Calculated properties

Formula, System, Functional, Remark, Result
CH3O/Ru(10-11), -, RPBE//rev-vdW-DF2, the same calculation in rev-vdW-DF2 missed its lab check, "energy of formation from CH4(g), H2O(g) and H2(g) 0.90 eV"
adlayer of cod on Si-terminated IrSi(011) (axes b < a < c), "1.57 nm² cell, cod: 1,5-cyclooctadiene", RPBE//rev-vdW-DF2, "not checked against measurements; at best metastable in rev-vdW-DF2; a forced packing, past saturation", "E_ads per adsorbate at 5.1 nm⁻² (average, negative = bound) 4.17 eV"
a regular Si atom (as a self-trapping site) near the interface of HfO2/SiO2 on Si0.75Ge0.25(001) strained to Si, "0.9 Å into the amorphous SiO2 from interface 3, the second interface of SiO2 with HfO2, at a site bonded to 4 O", HISS, one site in one model; shallow levels aren't counted, thermodynamically stable charge state for all Fermi levels in the Si0.75Ge0.25 gap 0.00 e
gaseous SnHEt2, name: diethylhydridotin, ωB97M-V without VV10//ωB97X-D3(BJ), not checked against measurements, electronic contribution to the mean static polarizability 14.6 Å^3